Simulation summary

crystal  symmetry  case  theory  remark  result
NbWCo10  P312  at 3 GPa  PBEsol+DMFT  -  largest lasting magnetic moment of any d shell in the paramagnetic regime 0.472 μ_B; largest instantaneous d-electron local moment 1.733 μ_B; ratio of the quasiparticle effective mass to the band mass 1.675
Ni2CoTaO6  R3  -  SevenNet-l3i5 (machine-learned potential)  -  average volume per atom 10.7 A^3/atom
MgBe3Te4  P-43m  -  PBEsol  -  average volume per atom 24.8 A^3/atom
Nb2ReS4Se2  P3m1  -  r2SCAN+D3(BJ)  doubtful: a missing or small moment may come from starting with too little spin, or none  electron spin polarization in an energy window around EF 14.62 %
Pd5Hf  Cmmm  -  PBEsol  -  average volume per atom 15.2 A^3/atom
Fr2PtH4  I4/mmm  -  r²SCAN  -  second-order elastic constant C33 27.10 GPa; second-order elastic constant C44 6.01 GPa; ν (Hill average) 0.341; longitudinal acoustic velocity (polycrystalline average) 1.813 km s⁻¹; speed of sound (shear waves, polycrystal) 0.890 km s⁻¹; elastic Debye temperature θD 101.1 K
Mo2Ag3Co3  Amm2  +1.5% uniaxial strain along [010]  PET-OMat-S (machine-learned potential)  -  strain energy 1.325 meV atom⁻¹; stress along the uniaxial loading direction (positive for tension) 1.778 GPa
CsHg2AlTe4  I222  -  PBEsol  -  E_form -0.44 eV per atom
MoNi2Zn  P4/mmm  -  PBEsol  -  electronic DOS in a window of about ±0.2 eV centered on the Fermi energy 0.681 states/eV per atom; average vF 3.767 10⁵ m/s
BaReF6  R-3  -  HLE17  doubtful  electron effective mass 7.18 m_e
PtV2S6  C2/m  at 1.5 GPa  r2SCAN+D3(BJ)  -  electronic DOS in a window of about ±0.2 eV centered on the Fermi energy 0.167 states/eV per atom
SrScPt2Ga2  P-3m1  -  optB88-vdW  -  electronic DOS in a window of about ±0.2 eV centered on the Fermi energy 0.579 states/eV per atom
HfTi3Si2Ge2  Pm  -  r²SCAN  -  unit-cell parameter a 5.105 Å; lattice parameter b 3.716 Å; lattice constant c 6.717 Å; mass density 6.823 g cm⁻³; average nearest-neighbor distance 2.547 Å; conventional-cell β 90.55 °
SnW2O8  P-3m1  -  HSEsol  -  calculated direct gap Eg,dir 5.650 eV
Ti2Ru7  Fmmm  +1% uniaxial strain along [001]  PBEsol  -  calculated band gap 0.00 eV
KBaP  F-43m  -  r²SCAN  -  electron effective mass 0.28 m_e
Pb2CdSnTe4  Fmmm  -  PET-OMat-S (machine-learned potential)  -  average volume per atom 33.3 A^3/atom
Fe5CoGa2  Pbam  -  GAM  doubtful: it includes the strain energy of another functional's geometry  E_form -0.17 eV per atom
Y2Co5As2  P4/mmm  -  HSEsol  -  calculated band gap 0.00 eV
Ni3AuC  Pm-3m  on the lattice of Ni3AuO  SOGGA  -  second-order elastic constant C44 47.79 GPa; largest single-site spin moment (m_max) 0.180 μ_B; ν (Hill average) 0.366; longitudinal acoustic velocity (polycrystalline average) 5.151 km s⁻¹; speed of sound (shear waves, polycrystal) 2.364 km s⁻¹; elastic Debye temperature θD 357.0 K
Cr3Ni  Pm-3n  -  MS-PBEl  -  E_form 0.22 eV per atom
Cd4MgHgSe4Te2  Pmm2  at 4.5 GPa  r2SCAN0+SOC  -  calculated direct gap Eg,dir 2.051 eV
CuCo3Al2  P4/mmm  -  MACE-MPA-0 (machine-learned potential)  -  average volume per atom 11.6 A^3/atom
Cd3MnTe4  R3m  spins alternating (0001) planes  r²SCAN  -  largest single-site spin moment (m_max) 4.444 μ_B; energy relative to the FM-initialized state -0.41 meV per Mn atom
TaRh  P2_1/m  -  optB88-vdW  -  E_form -0.49 eV per atom
Fe6GaGe  P4/mmm  -  PBEsol  -  total magnetic moment per atom 1.66 μ_B/atom
W3Nb3Pt2  Pmm2  -  TM  -  E_form -0.18 eV per atom
CeZnCd  P-62m  -  HSE06  -  calculated band gap 0.00 eV
TiRuAl2  F-43m  +2.25% biaxial strain in the (111) plane  QSGW  -  calculated direct gap Eg,dir 0.739 eV
Mo2VSe2Te4  P3m1  -  r2SCAN+rVV10  -  average volume per atom 24.8 A^3/atom
tetragonal strontium tungsten oxide  -  +3% shear strain between [001] and [100]  r²SCAN  doubtful  mh* (harmonic average over directions) 2.517 m_e
Ru2PtAl3  P4/mmm  -  HSE06  -  electronic DOS in a window of about ±0.2 eV centered on the Fermi energy 0.192 states/eV per atom